BaCaZrTiO6 [P4mm] was studied in r2SCAN (remark: doubtful), where its conduction-band effective mass equals 0.77 m₀.
Within PBEsol, Ag3GeF7 [R3m] (uniaxial [11-20] strain of +1.5%) is found to have a conduction-band effective mass of 0.44 m₀.
monoclinic AgCNS (uniaxial [100] strain of +3%) was studied in r2SCAN, where its conduction-band effective mass equals 0.82 m₀.
BaSrSeTe [R3m] was studied in PBEsol, where its conduction-band effective mass equals 0.37 m₀.
Within r2SCAN, Cd2HfTiO6 [R3] (+1.5% uniaxial strain along [0001]) is found to have a conduction-band effective mass of 0.89 m₀.
Tl2Ga2Se3S [Fmm2] was studied in PBEsol, where its conduction-band effective mass equals 0.32 m₀.
Li2Ta2Se3S [P3m1] was studied in PBEsol, where its conduction-band effective mass equals 0.44 m₀.
PbInAlF6 [P312] was studied in PBEsol (remark: doubtful), where its conduction-band effective mass equals 1.72 m₀.
Within GLLB-SC, YAgSe2 [C2/m] ((100)-plane biaxial strain: +3%) is found to have a conduction-band effective mass of 0.23 m₀.
Within TASK, MgCdZnSe3 [P63mc] (at a pressure of 6 GPa) is found to have a conduction-band effective mass of 0.19 m₀.
Within HSE06+D3(BJ), C6Cl2N2S4 [P21/c] (at 4 GPa) is found to have a conduction-band effective mass of 0.95 m₀.
Within rVV10, C10H5Cl2NO2 [P-1] (at a pressure of 2 GPa) (remark: doubtful) is found to have a conduction-band effective mass of 4.77 m₀.
Within r2SCAN, RbAlP [C2/m] (+0.8% uniaxial strain along [010]) is found to have a conduction-band effective mass of 0.48 m₀.
YSc3In2N6 [Amm2] was studied in vdW-DF-cx, where its conduction-band effective mass equals 0.38 m₀.
SrMg2Te3 [P-3m1] was studied in optB88-vdW, where its conduction-band effective mass equals 0.26 m₀.
BaAl2Zr2O8 [P-3] was studied in r2SCAN, where its conduction-band effective mass equals 0.54 m₀.